DFT results

tetragonal MgGeAs2 (I-42d); Boltzmann equation in r²SCAN+rVV10; ratio of coherence conductivity κ_c to total lattice thermal conductivity κ_L at 300 K (BTE with the r2SCAN functional) 1.02 %; highest-to-lowest directional ratio of lattice thermal conductivity κ_l at 300 K obtained by solving the BTE with r2SCAN force constants 1.11; lattice thermal conductivity along the least conductive direction at 300 K (BTE, r2SCAN) 14.26 W/m·K; mean relative spectral width of the phonon modes at 300 K from Boltzmann transport theory at the r²SCAN level 0.64 %; average lattice thermal conductivity at 300 K (r2SCAN+rVV10) 14.8 W/m·K
ilmenite CdTiO3 (R-3); Boltzmann equation in r²SCAN+rVV10; ratio of coherence conductivity κ_c to total lattice thermal conductivity κ_L at 300 K (BTE with the r2SCAN functional) 5.84 %; highest-to-lowest directional ratio of lattice thermal conductivity κ_l at 300 K obtained by solving the BTE with r2SCAN force constants 1.17; lattice thermal conductivity along the least conductive direction at 300 K (BTE, r2SCAN) 6.11 W/m·K; mean relative spectral width of the phonon modes at 300 K from Boltzmann transport theory at the r²SCAN level 2.66 %; average lattice thermal conductivity at 300 K (r2SCAN+rVV10) 6.81 W/m·K
zinc-blende MgS; Boltzmann equation in r²SCAN; ratio of coherence conductivity κ_c to total lattice thermal conductivity κ_L at 300 K (BTE with the r2SCAN functional) 0.41 %; highest-to-lowest directional ratio of lattice thermal conductivity κ_l at 300 K obtained by solving the BTE with r2SCAN force constants 1.00; lattice thermal conductivity along the least conductive direction at 300 K (BTE, r2SCAN) 43.24 W/m·K; mean relative spectral width of the phonon modes at 300 K from Boltzmann transport theory at the r²SCAN level 0.63 %; r2SCAN BTE lattice thermal conductivity at 300 K, averaged over x, y and z 43.24 W/m·K; mean phonon thermal conductivity κ_ph at 300 K and 20 nm grain size calculated with the r2SCAN functional 10.19 W/m·K
HgZn3Te4 (Pmn21); Boltzmann equation in r²SCAN+rVV10; ratio of coherence conductivity κ_c to total lattice thermal conductivity κ_L at 300 K (BTE with the r2SCAN functional) 4.38 %; highest-to-lowest directional ratio of lattice thermal conductivity κ_l at 300 K obtained by solving the BTE with r2SCAN force constants 1.41; lattice thermal conductivity along the least conductive direction at 300 K (BTE, r2SCAN) 2.05 W/m·K; mean relative spectral width of the phonon modes at 300 K from Boltzmann transport theory at the r²SCAN level 1.64 %; average lattice thermal conductivity at 300 K (r2SCAN+rVV10) 2.47 W/m·K
monoclinic Ca4Hf4O11 (Pm); Boltzmann equation in r²SCAN; ratio of coherence conductivity κ_c to total lattice thermal conductivity κ_L at 300 K (BTE with the r2SCAN functional) 16.59 %; lattice thermal conductivity anisotropy κ_max/κ_min at 300 K (r2SCAN) 1.24; minimum over directions of the r2SCAN lattice thermal conductivity (LTC) at 300 K 2.99 W/m·K; r2SCAN average phonon linewidth-to-frequency ratio at 300 K 2.9 %; r2SCAN BTE lattice thermal conductivity at 300 K, averaged over x, y and z 3.41 W/m·K
AgZn2AlO4 (I-42m); Boltzmann equation in r²SCAN; ratio of coherence conductivity κ_c to total lattice thermal conductivity κ_L at 300 K (BTE with the r2SCAN functional) 5.21 %; highest-to-lowest directional ratio of lattice thermal conductivity κ_l at 300 K obtained by solving the BTE with r2SCAN force constants 1.24; lattice thermal conductivity along the least conductive direction at 300 K (BTE, r2SCAN) 3.66 W/m·K; mean relative spectral width of the phonon modes at 300 K from Boltzmann transport theory at the r²SCAN level 2.39 %; r2SCAN direction-averaged lattice thermal conductivity κ_L at 300 K 4.26 W/m·K
Cu3Se2S (Cmcm); Boltzmann equation in r²SCAN; ratio of coherence conductivity κ_c to total lattice thermal conductivity κ_L at 300 K (BTE with the r2SCAN functional) 6.16 %; mean relative spectral width of the phonon modes at 300 K from Boltzmann transport theory at the r²SCAN level 3.75 %
orthorhombic LaScS3 (Pnma); Boltzmann equation in r²SCAN; ratio of coherence conductivity κ_c to total lattice thermal conductivity κ_L at 300 K (BTE with the r2SCAN functional) 11.80 %; highest-to-lowest directional ratio of lattice thermal conductivity κ_l at 300 K obtained by solving the BTE with r2SCAN force constants 1.28; minimum over directions of the r2SCAN lattice thermal conductivity (LTC) at 300 K 2.09 W/m·K; mean relative spectral width of the phonon modes at 300 K from Boltzmann transport theory at the r²SCAN level 2.11 %; r2SCAN BTE lattice thermal conductivity at 300 K, averaged over x, y and z 2.41 W/m·K